DFT results

Q: What does r2SCAN+SOC give for Hf3Sc5In (Imm2)?
A: The electronic density of states near the Fermi level (within about 0.4 eV) is 1.311 states/eV per atom.

Q: What does PBEsol+SOC give for B2 cobalt monosilicide?
A: The electronic density of states near the Fermi level (within about 0.4 eV) is 0.692 states/eV per atom, the largest atomic spin magnetic moment is 0.513 μB and the largest absolute orbital contribution to an atom's magnetic moment is 0.013 μB.

Q: What does DFT (r2SCAN) give for Zr2Zn (C2/m)?
A: The electronic density of states near the Fermi level (within about 0.4 eV) is 0.838 states/eV per atom and the ω_max(Γ) of the simulation cell is 204.7 cm^-1.

Task: estimate the DFT (r2SCAN) result for Y6Pt3Al2Ga (C2).
Answer: electronic density of states near the Fermi level (within about 0.4 eV) 0.753 states/eV per atom, ω_max(Γ) of the simulation cell 296.7 cm^-1 and mixing enthalpy with respect to Amm2 Y2PtAl and Amm2 Y2PtGa -2.051 meV atom⁻¹

Q: What does MS-PBEl give for ordered Ca4Sn0.5Ge0.5P (I4/mmm)?
A: The electronic density of states near the Fermi level (within about 0.4 eV) is 0.368 states/eV per atom.

Task: estimate the TM result for TiRuPtAl (I-4m2).
Answer: electronic density of states near the Fermi level (within about 0.4 eV) 0.333 states/eV per atom

Task: estimate the DFT-PBEsol result for BaScSb (P4/nmm) (remark: doubtful: the average over energy may be far from the value at the Fermi level itself, and can even change the other way).
Answer: electronic density of states near the Fermi level (within about 0.4 eV) 1.353 states/eV per atom

Task: estimate the DFT (LDA) result for AlB2 (P6/mmm).
Answer: electronic density of states near the Fermi level (within about 0.4 eV) 0.125 states/eV per atom